First-principles data

| Formula | Space group | System | Theory | Remark | Result |
|---|---|---|---|---|---|
| elementary step Al(CH3)2I* + * → Al(CH3)2* + I* on Cu(111) | - | - | optB88-vdW//rev-vdW-DF2 | this method puts whole depositions too far uphill | reaction energy relative to isolated adsorbed species, without coadsorbate interactions 0.12 eV |
| La2O3 | P-3m1 | A-type structure, in tension along [10-10], other stresses relaxed | DFT-r2SCAN | - | lateral strain normal to both the tensile axis and [-12-10] at 1% elongation -0.2 %; lateral strain normal to both the tensile axis and [-12-10] at 2.5% elongation -0.5 %; lateral strain normal to both the tensile axis and [-12-10] at 5% elongation -0.8 %; lateral strain normal to both the tensile axis and [-12-10] at 7.5% elongation -1.0 %; lateral strain normal to both the tensile axis and [-12-10] at 10% elongation -1.2 %; lateral strain normal to both the tensile axis and [-12-10] at 12.5% elongation -1.3 % |
| amorphous HfO2 with a surface OH density of 6.7 nm⁻² | - | C atom (bonded to 2 C and N) of intact adsorbed aniline, coverage 0.84 per nm² | r2SCAN ΔSCF on r2SCAN+rVV10 geometries | not checked against measurements; one small patch, and a learned potential made the glass | C 1s core-level shift relative to C bonded to N and 2 C in gas-phase aniline -0.79 eV; initial-state part of the C 1s shift (relative to C bonded to N and 2 C in gaseous aniline) 0.42 eV; final-state (screening) part of the C 1s shift (relative to C bonded to N and 2 C in gaseous aniline) -1.21 eV |
| amorphous 5:1:3 indium-gallium-zinc oxide | - | O atom (bonded to 2 Ga and 1 Zn; 3.30 Å from the defect) at an O vacancy (charge +2; the missing O was bonded to 1 Ga and 2 Zn; nearest metals Zn at 2.4 Å, Zn at 2.5 Å, Ga at 2.7 Å, In at 2.9 Å and Ga at 3.4 Å) | HSE06 on r2SCAN geometries | such values missed their lab check; a learned potential made the glass | ¹⁷O quadrupolar coupling constant C_Q 5.49 MHz |
| dissociative electron attachment to gas-phase Ti(NH2)4 producing Ti(NH2)3⁻ and NH2 | - | - | PBE0-D3(BJ)//ωB97X-D3(BJ) | not checked against measurements; a ground state's spin is unsure | thermochemical threshold E_th(0 K) 3.73 eV |
| interstitial Ru atom in a-SiC:H with 42% H | - | charge 0, mean over cells' lowest sites | HSE06 on r2SCAN geometries | not checked against measurements; the glass is a bond-switching model | E_sol vs. isolated Ru atom -4.53 eV |
| Cu2O(100) with 5.6 bridging OH per 100 Å² (model for the native oxide on copper) | - | bis(cyclopentadienyl)dimethylhafnium adsorbed, 1.43 nm² cell | r2SCAN+rVV10 | - | minimum Hf(molecule)–H(surface) distance 2.99 angstrom; net QTAIM (Bader) charge of the adsorbed species -0.01 e |
| clean C54-TiSi2(001) | - | surface Ti atom (bonded to H and 8 Si, and to C and Al of the adsorbate; 0.1 Å above the adsorbate-free surface's top heavy atom) beside intact adsorbed AlMe3, coverage 0.64 per nm² | r2SCAN ΔSCF on r2SCAN+rVV10 geometries | its lab check passed, but had no case like this; the thin slab distorts; the surface is metastable, as it has a lower form; a bond of the surface opens | Ti 2p3/2 BE shift from the substrate signal 0.70 eV; initial-state contribution to the Ti 2p3/2 core-level shift relative to the substrate peak 1.12 eV; screening component of the substrate-referenced titanium 2p3/2 binding-energy shift -0.42 eV |
| ZnO | - | Co on the Zn site, charge +1, spin 2, about Cs symmetry, nucleus: Co with 4 O at 1.86 to 1.89 Å, part of the defect and with the most spin | r2SCAN on HSE06 geometries | not checked against measurements | quadrupolar coupling constant C_Q of ⁵⁹Co 183 MHz |
| aqueous half-reaction [Cu(NCS)(H2O)5]⁺ + e⁻ ⇌ [Cu(NCS)(H2O)3] + 2 H2O | - | ligand, in any protonation state: thiocyanate | r2SCAN-D4/SMD//B3LYP-D4 with no outer waters and a literature proton hydration energy | the same calculation in ωB97M-V/SMD missed its lab check; the method's mean absolute error on like measurements is 0.26 V | standard reduction potential vs. SHE 0.49 V |
| 3C-SiC | F-43m | B on C's site next to interstitial H, in its lowest form at each charge | DFT-r2SCAN | not checked against measurements | V_rel (q = 0) 6.4 Å^3; min. slope of formation energy vs. (001) biaxial tensile strain across orientational variants of the defect, charge 0 -169 meV/%; largest (most positive or least negative) strain derivative of the formation energy among defect orientations, (001) biaxial tension, q = 0 -99 meV/%; strain sensitivity of the defect formation energy under [110] uniaxial tensile stress, signed minimum over orientations (q = 0) -101 meV/%; highest slope of formation energy vs. tensile strain among defect orientations, uniaxial stress along [110], charge 0 -53 meV/% |
| OH-terminated amorphous Ta2O5 (4.7 OH nm⁻²) | - | reaction MoO2Br2 → MoO2Br* + Br*, 1.27 nm² cell, gas at 10 Pa | transition-state theory on HSE06-D3(BJ)//r2SCAN+rVV10 | r2SCAN+rVV10 missed its lab check on sticking probabilities; a higher saddle may lie on the way; includes a surface proton's move; one patch of a glass that a learned potential made; other bonds change too; the saddle may be that of another motion; the slab has a lower form; with estimated vibrations | log10 of the rate constant from the adsorbed state in s⁻¹ at 250 °C 11.6 |
| clean (110) surface of molybdenum | - | surface Mo atom (bonded to 10 Mo, and to Cl and Ti of the adsorbate; level with the adsorbate-free surface's top heavy atom; one of 4 alike) beside reacted TiCl4 (split into Cl2Ti (on Mo) and 2 × Cl (on Mo)), coverage 0.89 per nm² | PBEsol ΔSCF on r2SCAN+rVV10 geometries | its lab check passed, but had no case like this; other products may be lower | Mo 3d5/2 core-level binding energy relative to E_F (calibrated against one experimental peak) 227.65 eV; Mo 3d5/2 BE shift from the substrate signal -0.25 eV |
| amorphous MoO3 surface bearing 4.1 OH groups per square nanometer, a model of the native oxide on Mo metal | - | reaction O-H* + Ru(EtCp)2 → O-Ru(EtCp)* + EtCpH (Ru(EtCp)2 = bis(ethylcyclopentadienyl)ruthenium), 1.46 nm² cell | rev-vdW-DF2//r2SCAN+rVV10 | r2SCAN+rVV10 missed its lab check on barriers; one patch of a glass that a learned potential made | transition-state energy referenced to the reactants at infinite separation 0.01 eV |
| H loss from cyclic CH2CH2CH2CH2CH* to cyclic CH2CH2CH2CHCH* and adsorbed H on Si-terminated TaSi2(10-12) | - | - | harmonic transition-state theory on r2SCAN+rVV10//rev-vdW-DF2 | the same calculation in rev-vdW-DF2 missed its lab check on barriers | log10(k_1/s⁻¹), forward step, T = 200 °C 2.6; log10(k_1/s⁻¹), forward step, T = 300 °C 4.4; log10(k_1/s⁻¹), forward step, T = 400 °C 5.6; log10 k_b (s⁻¹ per site, unit coverages) at 300 °C 5.2 |
| a-InGaZnO4 (low density, 5.53 g/cc) | - | Zn atom (neighbours O at 1.85, 1.90 and 1.93 Å; nearest metal Ga at 3.01 Å; 2.41 Å from the defect) at an O vacancy holding one H (charge 0; as H on metal; the missing O was bonded to 2 In and 1 Zn; nearest metals In at 1.9 Å, In at 2.3 Å, Zn at 2.4 Å, In at 3.2 Å and Zn at 3.3 Å) | LAK on r2SCAN geometries | not checked against measurements; a learned potential made the glass; the isotropic part lacks core polarization; this form is never the stable one in HSE06 | ⁶⁷Zn isotropic hyperfine parameter A_iso -1.8 MHz; ⁶⁷Zn hyperfine coupling A_xx (smallest-magnitude principal value) 0.9 MHz; ⁶⁷Zn hyperfine tensor eigenvalue of second-largest magnitude -2.6 MHz; ⁶⁷Zn HFC tensor principal value of greatest magnitude -3.6 MHz |
| one Ru adatom on free-standing monolayer 1T-PtSe2 with one Pt vacancy | - | - | rev-vdW-DF2 on r2SCAN+rVV10 geometries | the same calculation in r2SCAN+rVV10 missed its lab check; a much deeper state that heals the lattice may be missing; a lower state that displaces an atom of the sheet isn't counted | E_ads at the most favorable site, referenced to the isolated atom, positive for binding 6.51 eV; relative energy of the deepest site (zero: adatom on pristine sheet) -3.00 eV |
| aqueous-phase Si–F bond cleavage by H2O in a SiH2(SiH3)–F cluster representing silicon after halogen etching | - | 3 further explicit waters, in pure water, associative path | r2SCAN-D4/SMD//B3LYP-D4 | this method missed its lab check | free energy of activation ΔG_act (25 °C, max. rise from reactants or any prior minimum) 53.5 kJ mol⁻¹; common logarithm of the transition-state theory (TST) rate per bond per second in pure water at 25 °C 3.4 |
| HI on oxygen-covered, Al-terminated θ-CuAl2(001) (O coverage 13.7 nm⁻²) | - | 1.46 nm² cell | rev-vdW-DF2 | the surface itself rearranges; the layer rearranges into a lower form than its reference; an adsorbed state may be short-lived; the layer has a lower arrangement that the search missed; may include a further rebuilding of the surface | net adsorbate charge (Bader partitioning of the electron density) 0.03 e; adsorption-induced work function shift Δφ -0.23 eV; wavenumber of the stiffest harmonic adsorbate mode 2079 1/cm |
| amorphous SiO2 with 4.1 OH per nm² | - | surface O atom (bonded to Si, and to Mo of the adsorbate; accepting 2 H bonds from O; 0.4 Å below the adsorbate-free surface's top heavy atom) beside reacted Mo(NMe2)4 (turned into C8H25MoN4 (with H from the slab, on O)), coverage 0.69 per nm² | PBEsol ΔSCF on r2SCAN+rVV10 geometries | its lab check passed, but had no case like this; one small patch, and a learned potential made the glass; the surface is metastable, as it has a lower form; other products may be lower | O 1s core-level binding energy (CLBE, from the surface's pre-adsorption vacuum level, aligned to one measured peak) 536.09 eV; O 1s BE shift from the substrate signal -2.07 eV |
| C | Fd-3m | nitrogen–vacancy centre, charge -1, spin 1, about C3v symmetry, nucleus: N with 3 C at 1.47 Å, part of the defect, 2.74 Å from the atom with the most spin | DFT-HSE06 | - | ¹⁴N isotropic hyperfine coupling constant -2.74 MHz; ¹⁴N dipolar HFCC A_dip (A∥ = A_iso + 2A_dip) 0.11 MHz; ¹⁴N quadrupole coupling constant e²qQ/h -7.32 MHz; quadrupolar asymmetry parameter η_Q 0.00; Voronoi atomic spin population ρ 0.009 electrons; s-orbital spin population in the atom's PAW sphere -0.002 electrons |
| polar orthorhombic (Pca21) ZrO2 with Sr on 3.12% of the cation sites and compensating vacancies on 1.56% of the O sites | - | (111) film at 0% biaxial strain, one quasi-random Zr31SrO63 cell | r2SCAN+rVV10 | - | ECN of Sr 6.3; d_mean(Sr), bond length 2.443 angstrom; ECN of Zr 6.6; d_mean(Zr), bond length 2.143 angstrom; ECN of O 3.3; d_mean(O), bond length 2.144 angstrom |
| gaseous InMe(OAc)⁺ | - | singlet, cation of: (acetato)(methyl)indium | ωB97X-D3(BJ) | - | distance between the central In atom and a coordinating C atom 2.088 angstrom; distance between the central In atom and a coordinating O atom 2.109 angstrom; bond angle ∠(C–In–O) 149 deg; ∠O–In–O 62 deg |
| B20 RuSi | - | Fe interstitial | DFT-r2SCAN | this charge state isn't settled | net atomic charge of Fe from Bader analysis, defect charge state 0 -1.10 e |